Calculated properties

formula  space group  case  method  remark  result
Sn2ZnCd3O8  No. 6  neutral Zn(Sn) defect (site 2 of 2), supercell of 28 atoms  r2SCAN  -  net spin magnetic moment per cell 2 μB; maximum local spin moment 0.300 μB
orthorhombic MgSiN2  No. 33  Se(N) defect (site 2 of 2), dopant: Se, 12.5%  r2SCAN  -  net spin magnetic moment per cell 1 μB; maximum local spin moment 0.079 μB
SbVO4  I41md  neutral Sb vacancy, 24-atom cell  AK13  -  net spin magnetic moment per cell 3 μB; maximum local spin moment 1.523 μB
Nb2MnBa3O9  No. 164  neutral Va(Nb) defect, supercell of 30 atoms  WC  -  net spin magnetic moment per cell 5 μB; maximum local spin moment 2.593 μB
RhRb2F6  No. 164  Sr(Rb) defect, on 1 of 6 sublattice sites  r2SCAN  -  net spin magnetic moment per cell 2 μB; maximum local spin moment 0.433 μB
CaC2N2S2  No. 15  Y(Ca) defect, dopant: Y, 25%  r2SCAN  doubtful  net spin magnetic moment per cell 0.333 μB; maximum local spin moment 0.061 μB
wolframite-type MoNiO4  -  Pd(Ni) defect, on 1 of 4 sublattice sites  PBEsol+SOC  doubtful: the moment doesn't fit the electron count, so bands are partly filled on this k-mesh  net spin magnetic moment per cell 4.234 μB; maximum local spin moment 1.421 μB; magnitude of the largest atomic orbital magnetic moment 0.144 μB
CrCuS2  No. 160  neutral Cr(i) defect, supercell of 28 atoms  PBEsol  doubtful: the moment doesn't fit the electron count, so bands are partly filled on this k-mesh  net spin magnetic moment per cell 23.22 μB; maximum local spin moment 2.975 μB
zincblende MgSe  No. 216  Mo(Mg) defect, on 1 of 27 sublattice sites  PBEsol  -  net spin magnetic moment per cell 4 μB; maximum local spin moment 2.610 μB
InSiTe3  No. 162  W(In) defect, on 1 of 6 sublattice sites  r2SCAN  -  net spin magnetic moment per cell 3 μB; maximum local spin moment 2.314 μB
VTe2H  No. 160  neutral Va(V) defect, supercell of 28 atoms  TM  doubtful: the moment doesn't fit the electron count, so bands are partly filled on this k-mesh  net spin magnetic moment per cell 1.807 μB; maximum local spin moment 0.260 μB
double perovskite ZnUBa2O6  -  Os(U) defect, on 1 of 4 sublattice sites  PBEsol+SOC  doubtful: the moment doesn't fit the electron count, so bands are partly filled on this k-mesh  net spin magnetic moment per cell 1.807 μB; maximum local spin moment 1.050 μB; magnitude of the largest atomic orbital magnetic moment 0.578 μB